Computed values

1. SiO2(101) (α-cristobalite, 4.9 single silanols/nm²), band of the bend of OH bonded to La (one mode per cell) at the reacting site before the step La-O-H* + HfCl4 → La-O-HfCl3* + HCl (earlier: LaCp3 binds at O-H and loses Cp as CpH, then H2O replaces the grafted group's Cp with OH, releasing CpH (twice)), cell area 1.6 nm²: r2SCAN+rVV10 (remark: not checked against measurements; other bonds also changed, which the equation doesn't show; less sure, as it couples to atoms that were held) IIR per cell (E ⊥ surface) 0.0 km/mol